Simulation summary

bilayer of GaSe-type GaInS2 (S-Ga-In-S from the bottom) on SnSe2 sliding from AbC AccA to AbC BaaB stacking, stacking listed bottom to top, anions in uppercase, layers strained to a common in-plane lattice constant
functional: r²SCAN+rVV10
remark: not checked against measurements
unit cell length a: 3.759 Å
biaxial strain Δa/a0 of the SnSe2 sheet: -1.48 %
biaxial strain of the GaSe-type GaInS2 (S-Ga-In-S from the bottom) layer: 1.34 %
magnitude of the electrostatic potential step across a lone GaSe-type GaInS2 layer on this lattice: 0.342 V
change in the potential step ΔV = V(vacuum above) − V(vacuum below): -35.0 mV
switchable 2D polarisation (half the magnitude of the change in vertical dipole per unit area): 0.155 pC/m